Formula; Space group; Case; Theory; Remark; Maximum zone-center phonon frequency (no LO-TO splitting) [cm^-1]
intermetallic CrFeIr₂; #47; -; r2SCAN; "doubtful: it relaxed to a cell whose proportions differ from the given one's by over 8%; without LO-TO splitting"; 306
intermetallic NbMoIr₆; #187; -; PET-OMAD-S (machine-learned potential); without LO-TO splitting; 242
InAl3BAs5; Cm; -; MACE-MPA-0 (machine-learned potential); without LO-TO splitting; 436
ruthenium hafnium vanadium nitride Ru₂HfVN₄; #160; -; PET-OMat-S (machine-learned potential); without LO-TO splitting; 638
γ-TiAl; P4/mmm; +2.25% uniaxial strain along [110]; LDA; without LO-TO splitting; 319
Sn₈Ge₃C₅; #6; -; PET-OMAD-S (machine-learned potential); without LO-TO splitting; 759
intermetallic TaMo₂; #227; -; PET-OMat-S (machine-learned potential); without LO-TO splitting; 357
Zr8W; I4/mmm; -; PBEsol; without LO-TO splitting; 187
mercury beryllium telluride Hg₃Be₂Te₅; #166; -; PET-OMAD-S (machine-learned potential); without LO-TO splitting; 257
Ni₄BGe; #123; -; optB88-vdW; without LO-TO splitting; 488
B₂PAs; #156; -1.2% biaxial strain in the (0001) plane; PBEsol; without LO-TO splitting; 772
titanium tungsten cobalt germanide Ti₃WCo₂Ge₃; #38; -; SevenNet-l3i5 (machine-learned potential); without LO-TO splitting; 306